Computed values

According to PET-MAD, by classical dynamics, Hf4N3 (R-3m) (temperature: 1600) has a mean linear thermal expansion from 300 K to 1600 K in dynamics under a universal potential of 9.0 10⁻⁶/K.